First-principles data

At the harmonic transition-state theory on r²SCAN+rVV10//rev-vdW-DF2 level, the reaction Mo(HN(CH3)2)(N(CH3)2)3(NH)* → Mo(N(CH3)2)3(NH)* + HN(CH3)2* on Mo/N-terminated β-Mo2N(001) (remark: the same calculation in rev-vdW-DF2 missed its lab check on barriers; the barrier may be too low, as DFT didn't follow the whole path; a much lower path may exist; the saddle is mainly another motion than the bond's breaking) shows a log10 k$_{fwd}$ (s⁻¹) at 200 °C of -4.0, a log10 k$_{fwd}$ (s⁻¹) at 300 °C of -0.5, a log10 k$_{fwd}$ (s⁻¹) at 400 °C of 1.9 and a log10 of the reverse reaction rate per site in s⁻¹ at unit coverages and 300 °C of -10.8. At the harmonic transition-state theory on optB88-vdW//rev-vdW-DF2 level, the surface step CH$_3$C(C)CHC(CH$_3$)CHO* + O* → CH$_3$C(C)CHC(CH$_3$)CO* + OH* on the (0001) face of ruthenium (remark: the same calculation in rev-vdW-DF2 missed its lab check on barriers; a lower path, on which other bonds change too, may exist) shows a log10 of the forward rate constant in s⁻¹ at 200 °C, per site at unit coverages of -2.9, a log10 of the forward rate constant in s⁻¹ at 300 °C, per site at unit coverages of -0.1, a log10 of the forward rate constant in s⁻¹ at 400 °C, per site at unit coverages of 1.9 and a log10 of the reverse reaction rate per site in s⁻¹ at unit coverages and 300 °C of 0.1. According to harmonic transition-state theory on optB88-vdW//rev-vdW-DF2, the reaction CH2CHCHC* → CHCHCHC* + H* on Si-terminated ZrSi2(021) (axes c < a < b) (remark: the same calculation in rev-vdW-DF2 missed its lab check on barriers) has a log10 k$_{fwd}$ (s⁻¹) at 200 °C of 3.4, a log10 k$_{fwd}$ (s⁻¹) at 300 °C of 5.0, a log10 k$_{fwd}$ (s⁻¹) at 400 °C of 6.2 and a log10 of the reverse reaction rate per site in s⁻¹ at unit coverages and 300 °C of 4.5. According to harmonic transition-state theory on RPBE//rev-vdW-DF2, the surface reaction SiH$_3$CH$_3$(a) → CH$_3$(a) + SiH$_3$(a) on Si-terminated MnP-structured RhSi(011) (axes b < a < c) (remark: the reactant is unbound in this method, so this means little) has a log10 k$_{fwd}$ (s⁻¹) at 200 °C of -7.8, a log10 k$_{fwd}$ (s⁻¹) at 300 °C of -4.2 and a log10 k$_{fwd}$ (s⁻¹) at 400 °C of -1.7. According to harmonic transition-state theory on r²SCAN+rVV10//rev-vdW-DF2, breakdown of SiH$_3$CH$_3$ already adsorbed on copper (111) into CH$_3$* and SiH$_3$* (remark: the same calculation in rev-vdW-DF2 missed its lab check on barriers; a lower path, on which other bonds change too, may exist) has a log10 k$_{fwd}$ (s⁻¹) at 200 °C of -3.8, a log10 k$_{fwd}$ (s⁻¹) at 300 °C of -0.9, a log10 k$_{fwd}$ (s⁻¹) at 400 °C of 1.1, a log10 of the reverse reaction rate per site in s⁻¹ at unit coverages and 300 °C of 1.7 and a base-10 logarithm of the reactive sticking coefficient at 300 °C of -10.1. According to harmonic transition-state theory on rev-vdW-DF2, NiCl* → Ni* + Cl* on Ni(111) (remark: this method missed its lab check on barriers) has a log10 k$_{fwd}$ (s⁻¹) at 200 °C of 9.9, a log10 k$_{fwd}$ (s⁻¹) at 300 °C of 10.4, a log10 k$_{fwd}$ (s⁻¹) at 400 °C of 10.7 and a log10 of the reverse reaction rate per site in s⁻¹ at unit coverages and 300 °C of 10.9. At the harmonic transition-state theory on r²SCAN+rVV10//rev-vdW-DF2 level, the surface reaction CH* → C* + H* over the Si-terminated (111) plane of NiSi$_2$ (remark: the same calculation in rev-vdW-DF2 missed its lab check on barriers) shows a log10 k$_{fwd}$ (s⁻¹) at 200 °C of -4.9, a log10 k$_{fwd}$ (s⁻¹) at 300 °C of -1.7, a log10 k$_{fwd}$ (s⁻¹) at 400 °C of 0.6 and a log10 of the reverse reaction rate per site in s⁻¹ at unit coverages and 300 °C of 7.5. According to harmonic transition-state theory on RPBE//rev-vdW-DF2, Ta(CH3)3Cl2* + AlCl2* → Ta(CH3)3Cl* + AlCl3* on Al3Ta(110) (Al termination) (remark: an adsorbed state has a lower form, perhaps behind a barrier; the barrier may be too low, as DFT didn't follow the whole path; no saddle, as the path falls straight to the products) has a log10 of the forward rate constant in s⁻¹ at 200 °C, per site at unit coverages of 3.5, a log10 of the forward rate constant in s⁻¹ at 300 °C, per site at unit coverages of 4.7 and a log10 of the forward rate constant in s⁻¹ at 400 °C, per site at unit coverages of 5.5. At the harmonic transition-state theory on r²SCAN+rVV10//rev-vdW-DF2 level, the reaction CHNH* → HCN* + H* on Al-terminated γ-TiAl(110) (remark: the same calculation in rev-vdW-DF2 missed its lab check on barriers; the slab's lower magnetic state isn't used) shows a log10 k$_{fwd}$ (s⁻¹) at 200 °C of 9.0, a log10 k$_{fwd}$ (s⁻¹) at 300 °C of 9.8, a log10 k$_{fwd}$ (s⁻¹) at 400 °C of 10.3 and a log10 of the reverse reaction rate per site in s⁻¹ at unit coverages and 300 °C of 1.4. At the harmonic transition-state theory on optB88-vdW//rev-vdW-DF2 level, breakdown of N$_2$ already adsorbed on mixed nickel/silicon-terminated NiSi(111) into 2 adsorbed nitrogen atoms (remark: the same calculation in rev-vdW-DF2 missed its lab check on barriers) shows a log10 k$_{fwd}$ (s⁻¹) at 200 °C of 2.9, a log10 k$_{fwd}$ (s⁻¹) at 300 °C of 4.8, a log10 k$_{fwd}$ (s⁻¹) at 400 °C of 6.0, a log10 of the reverse reaction rate per site in s⁻¹ at unit coverages and 300 °C of -6.2 and a base-10 logarithm of the reactive sticking coefficient at 300 °C of -10.4. At the harmonic transition-state theory on optB88-vdW//rev-vdW-DF2 level, SiBr_ad → Br_ad + Si_ad on the Si termination of C54-TiSi$_2$(111) (remark: the same calculation in rev-vdW-DF2 missed its lab check on barriers) shows a log10 k$_{fwd}$ (s⁻¹) at 200 °C of 10.5, a log10 k$_{fwd}$ (s⁻¹) at 300 °C of 10.9 and a log10 k$_{fwd}$ (s⁻¹) at 400 °C of 11.2. According to harmonic transition-state theory on RPBE//rev-vdW-DF2, the reaction NbCp(CO)2* → Nb(CO)2* + (Cp)* on Si-terminated NbSi2(10-12) (remark: a much lower path may exist; DFT didn't follow the whole path) has a log10 k$_{fwd}$ (s⁻¹) at 200 °C of -5.5, a log10 k$_{fwd}$ (s⁻¹) at 300 °C of -1.9, a log10 k$_{fwd}$ (s⁻¹) at 400 °C of 0.7 and a log10 of the reverse reaction rate per site in s⁻¹ at unit coverages and 300 °C of 0.0. At the harmonic transition-state theory on optB88-vdW//rev-vdW-DF2 level, the reaction CH3N(CH3)CH2CH2NCH3* → CH3N(CH3)CH2CH2NCH2* + H* on Si-terminated CoSi2(111) (remark: the same calculation in rev-vdW-DF2 missed its lab check on barriers) shows a log10 k$_{fwd}$ (s⁻¹) at 200 °C of 1.1, a log10 k$_{fwd}$ (s⁻¹) at 300 °C of 3.3, a log10 k$_{fwd}$ (s⁻¹) at 400 °C of 4.8 and a log10 of the reverse reaction rate per site in s⁻¹ at unit coverages and 300 °C of 6.3. According to harmonic transition-state theory on r²SCAN+rVV10//rev-vdW-DF2, the dissociation of CH$_2$NH$_2$* into CH$_2$NH* and H* on N-terminated ε-TaN(10$\bar{1}$1) (remark: the same calculation in rev-vdW-DF2 missed its lab check on barriers) has a log10 k$_{fwd}$ (s⁻¹) at 200 °C of 4.6, a log10 k$_{fwd}$ (s⁻¹) at 300 °C of 6.0, a log10 k$_{fwd}$ (s⁻¹) at 400 °C of 7.0 and a log10 of the reverse reaction rate per site in s⁻¹ at unit coverages and 300 °C of -6.7. At the harmonic transition-state theory on optB88-vdW//rev-vdW-DF2 level, the CCCCC* → CCCC* + C* reaction on aluminum-terminated θ-CuAl$_2$(001) (remark: the same calculation in rev-vdW-DF2 missed its lab check on barriers; the surface itself rearranges) shows a log10 k$_{fwd}$ (s⁻¹) at 200 °C of -5.4, a log10 k$_{fwd}$ (s⁻¹) at 300 °C of -2.2, a log10 k$_{fwd}$ (s⁻¹) at 400 °C of 0.0 and a log10 of the reverse reaction rate per site in s⁻¹ at unit coverages and 300 °C of 1.9. At the harmonic transition-state theory on RPBE//rev-vdW-DF2 level, the reaction SiIN(C(CH3)(NCH3))(CH3)* → Me-amd* + SiI* on Si-terminated IrSi(011) (axes b < a < c) (Me-amd: N,N'-dimethylacetamidinate) shows a log10 k$_{fwd}$ (s⁻¹) at 200 °C of 3.9, a log10 k$_{fwd}$ (s⁻¹) at 300 °C of 5.5 and a log10 k$_{fwd}$ (s⁻¹) at 400 °C of 6.7.